An O atom (bonded to 2 In, 1 Ga and 1 Zn; 2.80 Å from the defect) at interstitial H (charge -1; as H on metal; nearest metals Zn at 1.6 Å, Ga at 2.0 Å, Zn at 2.2 Å, Zn at 2.8 Å and Ga at 2.9 Å) in melt-quenched amorphous InGaZnO4 (quench rate 3 K/ps) was studied in LAK on r²SCAN geometries (remark: such values missed their lab check; a learned potential made the glass; usually not the lowest form at this charge), where its ¹⁷O QCC (C_Q) equals -2.13 MHz.